Q: What does DFT-HSE06 give for an O vacancy near the interface of Al2O3 on In-terminated InAs(001) (1.1 Å into the amorphous Al2O3 from interface 2, the lower cation-terminated (001) face of InAs against Al2O3, at a site bonded to 2 Al + 1 In) (remark: one site in one model; one charge is only metastable; not converged with the cell's size; this method missed its lab check; includes rebonding)?
A: The vertical CTL from q = +1 to q = 0 with respect to the InAs VBM is 1.03 eV, the ionic relaxation energy in charge state 0 after a vertical transition from charge state +1 is 0.58 eV, the vertical CTL from q = 0 to q = +1 with respect to the InAs VBM is -0.12 eV, the ionic relaxation energy in charge state +1 after a vertical transition from charge state 0 is 0.57 eV and the ΔQ (+1/0) is 7.2 amu^½ Å.